bulk ScF3 [Pm-3m], etch reaction ScF3(s) + CH3CN(g) → ScF3(CH3CN)(g) by ωB97M-V//r2SCAN+rVV10 (remark: only r2SCAN+rVV10 has a lab check's verdict) -> overall ΔE per removed atom 2.52 eV
non-crystalline In–Ga–Zn oxide with [In]:[Ga]:[Zn] = 5:1:6, O atom (bonded to 3 In and 1 Ga; 2.61 Å from the defect) at an O vacancy holding one H (charge -1; as H on metal; the missing O was bonded to 2 In and 1 Ga; nearest metals Ga at 1.6 Å, In at 1.7 Å, In at 2.4 Å, Zn at 3.3 Å and Zn at 3.7 Å) by LAK on r2SCAN geometries (remark: such values missed their lab check; a learned potential made the glass; it may ionize in a larger cell; metals trap two of the electrons, and in HSE06 such forms are almost never as stable as charge +1) -> nuclear quadrupole coupling constant C_Q of ¹⁷O -3.36 MHz
gaseous Ca(C11H21N2)2 (C11H21N2 has SMILES CC(=CC(C)=NC(C)C)[N-]C(C)C), from the crystal with space group C2/c, 6 formula units per primitive cell by rev-vdW-DF2 -> net dipole moment 0.12 D, d_avg(Ca–N) 2.357 angstrom
reactant complex of the gas-phase abstraction Rh(MeCp)(chd) + CH3 → Rh(cyclo[C(CH2)CHCHCHCH])(chd) + CH4, doublet; chd: 1,3-cyclohexadiene by ωB97X-D3(BJ) -> length of the C–H bond that is cleaved in the reaction 1.10 angstrom, Mayer bond order of the C–H bond broken in the reaction 0.95, carbon–hydrogen distance for the bond that the reaction forms 2.93 angstrom, Mayer bond order of the new C–H bond made by the reaction 0.00
otherwise clean Ge(001)-2×1, reaction SiHCl2* → SiHCl* + Cl* (decomposition of an adsorbed fragment; the group's Cl moves to a surface Ge atom that is three or more bonds from its site, and its Si atom bonds to a surface Ge atom that is two bonds from its site) at the two atoms of one dimer (Ge-SiHCl2 and Ge-H), 2.56 nm² cell by transition-state theory on r2SCAN+rVV10 (remark: this method missed its lab check on barriers; a state with two lone dangling bonds may have a lower, spin-polarized form; the reference surface relaxed to a lower form) -> log10 of the rate constant in s⁻¹ at 300 °C 2.3, log10 of the rate constant in s⁻¹ at 400 °C 3.9, log10 of the rate constant in s⁻¹ at 500 °C 5.1
NbB2 [P6/mmm], Os migration by the vacancy mechanism, on Nb's site, paired with a vacancy of Nb by optB86b-vdW on r2SCAN geometries (remark: not checked against measurements; activation energies built on it missed their lab check) -> Em in the (001) plane 4.57 eV, upper bound on the 3D migration barrier 7.45 eV, maximum saddle-point energy of the dopant-moving jumps, with the lowest dopant–vacancy pair as zero 2.76 eV
HfAl3 [I4/mmm, tetragonal], D022 structure by RPBE on rescaled r2SCAN geometries -> bulk DOS at the Fermi level 0.316 states/(eV atom)
amorphous SiO2 surface with 4.1 OH groups per nm², band of the antisymmetric deformation of CH3 bonded to O (6 modes per cell) at the reacting site after the step O-H* + Si(nPr)(OMe)3 → O-Si(OMe)3* + C3H8, 1.5 nm² cell by PBEsol (remark: such values missed their lab check in r2SCAN+rVV10; one small patch, and a learned potential made the glass; the product may have lower forms) -> harmonic freq. (intensity-weighted avg.) 1427 cm-1
pre-reaction complex of the gas-phase protolysis Nb(CH3)3Cl2 + CH3OH → Nb(CH3O)(CH3)2Cl2 + CH4, singlet by ωB97X-D3(BJ) -> hydrogen–carbon distance for the bond that the reaction forms 2.32 angstrom, Mayer bond order of the new H–C bond made by the reaction 0.00
gas-phase oxidative addition RhCp(CO) + PH3 → RhH(PH2)Cp(CO) by CCSD(T)//ωB97X-D3(BJ) (remark: the same calculation in ωB97M-V missed its lab check on transition metals' reaction enthalpies) -> ΔHr(T = 298 K) -179.4 kJ/mol
single boron adatom supported on monolayer SnS2 in the 1T phase by r2SCAN+rVV10 (remark: may depend on the cell and k-mesh) -> adatom–S bond length (shortest) at the most stable site 1.93 angstrom, adatom z coordinate at its ground-state site, with the clean surface's topmost atom at z = 0 -0.50 angstrom, Bader charge at the preferred adsorption site 1.06 e, abs(ms) of the adatom from Hirshfeld partitioning, lowest-energy adsorption site 0.00 μB
gaseous Bi(NH2)2, name: diamidobismuth by binary-encounter-Bethe (BEB) theory on G0W0 levels//ωB97X-D3(BJ) (remark: this method missed its lab check) -> maximum total electron ionization cross section σ_max 11.2 Å²
Mn-for-Ni substitution at the NiAl(110)‖w-AlN(000-1) (N-terminated) coincidence interface, one solute atom per 0.93 nm², matched at 8:11 surface cells, rotated by 12.4°, AlN strained by 3.7% and -2.7% by PBEsol (remark: not checked against measurements; an idealized interface, with no sites tried inside the AlN) -> lowest segregation energy, referenced to a substitutional site in bulk NiAl (negative values favour segregation) -0.84 eV
reaction MoH2Cp2* → MoH2(cyclo[CCHCHCHCH])(Cp)* + H* on Mo(321) precovered with 10.8 NH per nm², 1.67 nm² cell by harmonic transition-state theory on RPBE//rev-vdW-DF2 (remark: a pose with a barely broken bond is lower; an adsorbed state may be short-lived; may be too fast, as any rise to the separated fragments isn't counted; the reactant is unbound in this method, so this means little) -> log10 of the forward rate constant in s⁻¹ at 200 °C -17.1, log10 of the forward rate constant in s⁻¹ at 300 °C -12.1, log10 of the forward rate constant in s⁻¹ at 400 °C -8.6
monoclinic Ga2O3, oxygen-site vacancy paired with lithium on the gallium site, on the Ga site with 4 O neighbours at a mean 1.84 Å and the O site with 3 Ga neighbours at a mean 1.91 Å, net spin 1 μB at charge +1 and 0 μB at charge 0 by DD-r2SCAN -> mass-weighted atomic displacement between the relaxed +1 and 0 charge states 2.54 amu^½ Å, peak atomic displacement for the +1/0 charge-state pair 0.19 angstrom
the product complex of the gas-phase silylation Mo(CH2CHCH2)Cp(CO)2 + Si2Cl6 → Mo(SiCl3)Cp(CO)2 + SiCl3CH2CHCH2, singlet by ωB97M-V//ωB97X-D3(BJ) (remark: not checked against measurements) -> ΔH(298 K) relative to separated reactants -104.7 kJ/mol
ZnGaInO4 [P2/m, monoclinic], nitrogen on the oxygen site paired with nitrogen on the oxygen site, Ga and Zn ordered in rows, charge +1, spin 1/2, on the O site with 2 Ga and 2 Zn at a mean 1.99 Å and the O site with 2 Ga and 2 Zn at a mean 1.99 Å, about C2h symmetry, nucleus: In with 6 O at 2.17 to 2.22 Å, 5.34 Å from the atom with the most spin, mean of 4 alike by HSE06 (remark: the isotropic part lacks core polarization) -> ¹¹⁵In hyperfine A-tensor eigenvalue with the smallest absolute value 1.10 MHz, indium-115 hyperfine tensor eigenvalue with the second-largest absolute value 1.16 MHz, largest-magnitude principal value of the ¹¹⁵In hyperfine tensor 1.71 MHz
Ta2C [P-3m1, trigonal], vacancy-mediated migration of scandium, on Ta's site, paired with a vacancy of Ta, rich limits set by the pure elements or spontaneous vacancies, ignoring other compounds by RPBE on r2SCAN geometries (remark: the same calculation in r2SCAN missed its lab check; diffusion in real samples may be far faster) -> activation energy of diffusion with equilibrium vacancies, Ta-rich 8.19 eV, activation energy of diffusion with equilibrium vacancies, C-rich 7.20 eV
an extra Co atom in densified amorphous SiO2, charge +3, Fermi level at mid-gap, mean over cells' lowest sites by HSE06 on r2SCAN geometries (remark: not checked against measurements; the glass is a bond-switching model; charge or spin leaves the guest in some cells; an electronic state is unsure) -> incorporation energy relative to an isolated Co atom 3.18 eV
isolated Cr adatom at the A step of stepped Au(111) (square microfacet) by transition-state theory on RPBE with r2SCAN+rVV10's prefactor (remark: the same calculation in r2SCAN+rVV10 missed its lab check on barriers) -> downhill hop rate across the step edge, per path, 25 °C 4e+06 s⁻¹, downhill hop rate across the step edge, per path, 100 °C 5.8e+07 s⁻¹, downhill hop rate across the step edge, per path, 250 °C 1.2e+09 s⁻¹, downhill hop rate across the step edge, per path, 400 °C 6.5e+09 s⁻¹
orthorhombic Sb2Se3, ruthenium at an interstitial site by DD-RSH-CAM (remark: a lower state may be missing; less sure for a partly filled d or f shell; this method missed its lab check) -> (2+/2-) level relative to the valence band maximum 1.04 eV, (2+/2-) level's depth below the conduction band minimum 0.33 eV
bare Rh(111), band of the C-H stretch of CH bonded to two C and Ru (5 modes per cell) at the reacting site after the step RuCp2 → Ru(C5H5)* + C5H5*, 1.0 nm² cell by rev-vdW-DF2 (remark: not checked against measurements; the product may have lower forms) -> infrared intensity per cell for polarization perpendicular to the surface 1.7 km/mol
bare monoclinic HfO2(-111), Cl atom (bonded to Hf of the surface) of the adsorbed product of the step TiCl3* → TiCl2* + Cl* (earlier: TiCl4 dissociates at its bond to Cl), coverage 0.76 per nm² by r2SCAN ΔSCF on r2SCAN+rVV10 geometries (remark: its lab check passed, but had no case like this; the product may have lower forms) -> Cl 2p3/2 core ionization energy (relative to the vacuum level of the surface with no adsorbate, calibrated using one experimental peak) 203.35 eV
Br-covered Si(001)-2×1, neutral N atom on Si's site, 2.36 nm² cell by r2SCAN+rVV10 (remark: includes a rearrangement of the surface; the dopant has lost some of that site's bonds) -> average N-host bond distance d_avg (surface atomic layer) 1.80 angstrom, ⟨d(N–host)⟩ for N in atomic layer 2 1.81 angstrom
hydrogenated amorphous silicon carbon nitride (SiCN:H) with 21 at.% H (model composition Si46N32C26H28), reaction Si-H + HCl → Si-Cl + H2 of one molecule with one Si-H bond, at one 1.49 Å bond picked as typical, with the attacked Si bonded to 1 H, 1 N and 2 C, and the leaving H to 1 Si, at the transition state by r2SCAN+rVV10 (remark: the glass is a bond-switching model; other bonds change too) -> Bader charge on the attacked Si atom 2.73 e, Bader charge of the leaving hydrogen -0.28 e, Bader effective charge of the Cl atom originating from the molecule -0.67 e, AIM charge on the hydrogen atom being transferred 0.14 e
TS2 for Sn–O bond cleavage in Sn(OH)2F-OSn(OH)3 (SnO2 cluster model) by aqueous HF2⁻, 3 further explicit waters, etchant at 1 mol/L, a path on which the metal first binds the new group; at this point: Sn-F forms and H transfer by B3LYP-D4/C-PCM -> Sn–O distance to the leaving group 2.105 angstrom, abs(ν_imag) 53 cm-1, Sn-F distance (forming bond) 3.406 angstrom, angle θ between the incipient bond and the bond to the leaving group (LG) 90 deg
amorphous Al2SiO5, reaction Si-O + HCl → Si-Cl + H-O of one molecule with one Si-O bond, at one 1.57 Å bond picked for a low transition state, with the attacked Si bonded to 4 O, and the leaving O to 1 Si and 1 Al at an angle of 134° to the bond by r2SCAN+rVV10 (remark: a learned potential made the glass; the attacked bond doesn't fully break; includes a lasting rearrangement of the glass) -> ΔZPE‡ relative to the separated gas molecule and glass host 0.11 eV
interfacial Cr in the Ir(111)/SiO2(0001) coincidence interface (crystalline SiO2, α-quartz structure, O-terminated), most stable interstitial site, one solute atom per 0.83 nm², matched at 13:4 surface cells, rotated by 13.9°, SiO2 strained by -0.4% and -0.4% by r2SCAN (remark: not checked against measurements; an idealized interface, with no sites tried inside the SiO2; the partner has distorted) -> solute binding energy relative to a substitutional site in bulk Ir, negative if bound -1.91 eV
clean (0001) surface of hexagonal La2O3, O atom (in OH; bonded to H, and to 2 La of the surface; accepting an H bond from O) of reacted H2O2 (split into 2 × OH (on La)), coverage 0.83 per nm² by HSE06 ΔSCF on r2SCAN+rVV10 geometries (remark: not checked against measurements; other products may be lower; a little less sure, as it converged slowly) -> O 1s core-level shift (CLS) referenced to the O with H and O as bonded neighbors in isolated gas-phase H2O2 -5.77 eV
4H-SiC [P63mc, hexagonal], fluorine at an interstitial site paired with a silicon-on-carbon antisite, on the hexagonal site of C, net spin 1 μB at charge 0 and 0 μB at charge -1 by r2SCAN (remark: one charge is never the lowest (negative U); such values missed their lab check) -> full width at half maximum of the emission band at 0 K for electron capture at charge 0 0.44 eV
TaN [P-62m, hexagonal], ε-phase structure, in shear on (11-20) along [0001], other stresses relaxed by RPBE -> shear component of the Cauchy stress at an imposed shear strain of 1.4% 2.51 GPa, shear component of the Cauchy stress at an imposed shear strain of 3.5% 6.23 GPa, shear component of the Cauchy stress at an imposed shear strain of 7% 12.1 GPa, shear component of the Cauchy stress at an imposed shear strain of 10.5% 17.3 GPa, shear component of the Cauchy stress at an imposed shear strain of 14% 21.3 GPa, shear component of the Cauchy stress at an imposed shear strain of 15.8% 22.5 GPa
YAG (Al5Y3O12) [Ia-3d, cubic], lithium on the yttrium site by r2SCAN -> Bader charge on Li for defect charge state q = -2 0.93 e